First-principles data

[hybrid DFT (HSE06)] NaAlI4 (I-4): electron effective mass = 0.44 m_e
[r2SCAN+D3(BJ)-ATM] In2Sb2TeS5 (Cm): electron effective mass = 0.38 m_e
[DFT (LDA)] K3ScH4F2 (P-1): electron effective mass = 1.30 m_e
[hybrid DFT (HSE06)] Pb5S3Te2 (R-3m) (remark: doubtful): electron effective mass = 0.17 m_e
[DFT-PBEsol] Pb4SSe2Te (R3m) (remark: doubtful: the gap is so narrow that the bands may be inverted): electron effective mass = 0.11 m_e
[DFT (r2SCAN)] Ba2SiSe3S2 (Cm): electron effective mass = 1.30 m_e
[DFT-PBEsol] MgZn5S2Se4 (Cm): electron effective mass = 0.13 m_e
[vdW-DF2] AcCuF6 (R-3m): electron effective mass = 1.33 m_e
[rVV10] Sb3AsSe6 (P21/m), sheet, 1 layer: electron effective mass = 0.30 m_e
[AM05] Cu3ScIn2O6 (C2/m): electron effective mass = 0.59 m_e
[DFT (r2SCAN)] ZrAuGa (F-43m): electron effective mass = 0.45 m_e
[hybrid DFT (HSE06)] Sr2Ca2SbBiO (I4mm): electron effective mass = 0.21 m_e